DFT results

r2SCAN with HSE06 band edges gives S vacancy in Cu3P4S3Br3 (space group Pnma) (site 4c at 0.44 0.25 0.38, in equilibrium with the phases into which the crystal would decompose) an E_form (EF at midgap) of 1.17 eV.
r2SCAN with HSE06 band edges gives Li incorporated on the Ca sublattice in calcium tin oxide Ca₂SnO₄ (space group #74) (4e site at (0, 0.25, 0.61), most favorable growth conditions for the defect) (remark: further charges may be stable) an E_form (EF at midgap) of 0.99 eV.
r2SCAN with HSE06 band edges gives vanadium incorporated on the Ta sublattice in calcium tantalum oxide Ca₄Ta₂O₉ (space group #14) (4e site at (0.17, 0.51, 0.34), most favorable growth conditions for the defect) (remark: further charges may be stable) an E_form (EF at midgap) of 0.84 eV.
r2SCAN with HSE06 band edges predicts that Co on Mg's site in Mg2OSe (space group Pmmn) (site 2a at 0.25 0.25 0.17, in the growth that favours it most) has an E_form (EF at midgap) of 0.61 eV.